r²SCAN+U+rVV10 run on bismuth manganese oxynitrate (No. 149) finished: V/N = 12.1 Å³/atom
r²SCAN run on Fe2RhTa (No. 123) finished: principal EFG component Vzz at the Rh site = -5.33 ×10²¹ V/m², asymmetry parameter of the electric field gradient at Rh = 0.00
r²SCAN run on AgF6Tc (No. 148) finished: d ln μ/d ln V of the magnetic moment μ = -0.28, incompressibility K = 20.5 GPa
r²SCAN+U+rVV10 run on C6H20CoN2O12 (No. 2) finished: formation energy from the elements = -0.90 eV atom⁻¹
r²SCAN+rVV10 run on HoK2PmTe4 (No. 10) finished: a-axis hole effective mass = 0.37 m0, hole effective mass along the b axis = 0.37 m0, hole effective mass mh* normal to the (001) plane = 2.1 m0
r²SCAN run on Ca2Pd3AuSi4 (P-4m2) finished: 11 component of the elastic stiffness tensor in Voigt notation = 175 GPa, 12 component of the elastic stiffness tensor in Voigt notation = 60.6 GPa, 13 component of the elastic stiffness tensor in Voigt notation = 91.9 GPa, 33 component of the elastic stiffness tensor in Voigt notation = 186 GPa, 44 component of the elastic stiffness tensor in Voigt notation = 52.9 GPa, 66 component of the elastic stiffness tensor in Voigt notation = 30.1 GPa
r²SCAN+rVV10 run on 1T-CrTe2 (P-3m1) finished: product of resistivity and electron mean free path along the least favourable axis = 28.7 ×10⁻¹⁶ Ω m², transport spin polarization Pt = 21 %
HSE06 run on Fr2YbF6 (P-62m) finished: calculated Eg = 0.48 eV